DFT results

α-Al<sub>2</sub>O<sub>3</sub> (R-3c), As<sub>Al</sub> defect, net spin moment: 1 μB for charge -1, 0 μB for charge -2 by DD-r2SCAN + one-dimensional multiphonon theory with HSE06 coupling (remark: such values missed their lab check badly, and real capture can be far faster) => σ<sub>n</sub>(T = 300 K) for direct multiphonon capture of an electron at a defect of charge -1 1.3e-20 cm²
reaction Al(acac)I2* → Al(acac)I* + I* on Al-terminated NiAl(100), acac: acetylacetonate by RPBE//rev-vdW-DF2 (remark: this method puts whole depositions too far uphill) => energy change of the surface reaction, each species adsorbed on its own -0.37 eV
short-circuited Pt(111)/wurtzite Al<sub>0.67</sub>Sc<sub>0.33</sub>N(0001)/Pt(111) capacitor, 8 cation planes, ordered alloy with zigzag chains of the minority cation, fcc Pt strained to the film, abrupt single-domain model, first metal plane of the top electrode replaced by Nb, polarization pointing away from the top interface by r2SCAN+rVV10 (remark: the same calculation in HSE06 missed its lab check; an electrode reconstructed) => Φ<sub>n</sub> (P pointing away from the interface) 0.83 eV, electron barrier Φ<sub>e</sub> at the interface with positive bound polarization charge 2.28 eV, p-type Schottky barrier with polarisation pointing away from the interface 2.57 eV, hole SBH at the interface on the head side of the polarization vector 1.13 eV
the aqueous equilibrium [Sc(H3SiO4)(H2O)5]²⁺ ⇌ [Sc(H3SiO4)(OH)(H2O)4]⁺ + H⁺, ligand, in any protonation state: silicate by r2SCAN-D4/SMD//B3LYP-D4 with no outer waters and a literature proton hydration energy (remark: the same calculation in ωB97M-V/SMD missed its lab check; the method's mean absolute error on like measurements is 4.0 log units; a structure keeps a stray imaginary mode) => pK_a at 25 °C 2.8
zinc-blende Si<sub>0.5</sub>Ge<sub>0.5</sub>, (V<sub>Si</sub>–B<sub>Ge</sub>) defect complex, an ordered alloy, charge -1, C3v symmetry, local vibrational mode: the 3rd highest of 3, 2-fold degenerate, in a phonon gap by r²SCAN (remark: its lab check passed, but had no case like this; the ground state's spin is unsure; a nearby empty level may soften the modes too much; another spin is lower in r2SCAN) => harm. freq. 272 cm-1, vibrational wavenumber in the harmonic approximation using a cell with 64 sites and a single k point 272 cm-1, harmonic vibrational frequency with the defect's ¹¹B replaced by ¹⁰B 274 cm-1
Ar at the (10-12)[1-210] symmetric tilt grain boundary of hcp Ru, area per solute atom of 0.69 nm² by GGA-PBEsol (remark: only its sign in r2SCAN was checked against measurements) => Rice-Wang change in work of separation per solute atom, solute left in its as-cleaved position (negative if embrittling) -5.04 eV
a single B adatom on W(110) by transition-state theory on r2SCAN+rVV10 (remark: this method missed its lab check on barriers) => hopping rate per path in the easiest direction at 25 °C 6.3e-08 s⁻¹, hopping rate per path in the easiest direction at 100 °C 0.00069 s⁻¹, hopping rate per path in the easiest direction at 250 °C 28 s⁻¹, hopping rate per path in the easiest direction at 400 °C 10000 s⁻¹
orthorhombic MoN (Pnma), P interstitial migration, P on the N site with that N atom displaced, slowest direction, along [100] by RPBE + harmonic transition-state theory on rescaled r2SCAN geometries and vibrations (remark: not checked against measurements; the small cell strains the interstitial, raising its energy; the small cell strains the saddle, raising its energy; one saddle of the network is mostly a move of host atoms, with an assumed prefactor; a lower path may have been missed; most of the impurity would be trapped at vacancies, so a measured diffusivity would be lower; reaching this path from the most stable site may cost more) => log₁₀[D(100 °C)/(m² s⁻¹)] -57.6, log₁₀[D(400 °C)/(m² s⁻¹)] -34.8, log₁₀[D(800 °C)/(m² s⁻¹)] -24.2, apparent activation energy of the diffusion coefficient at 400 °C 3.79 eV, log₁₀[D₀/(m² s⁻¹)] at 400 °C -6.4